Simulation summary

crystal	functional	remark	d_min(adatom–S) at the saddle point of the lowest-energy hopping path [Å]	adatom height at the transition state of the easiest hop, relative to the clean surface's outermost atom [Å]	atoms-in-molecules (AIM) charge at the saddle point of the minimum-barrier hop [e]	absolute Hirshfeld spin moment of the adatom at the saddle point of the easiest hop [Bohr magnetons]
a single H adatom on monolayer 1T-ZrS2	r2SCAN+rVV10	may depend on the cell and k-mesh	1.68	0.19	0.21	0.00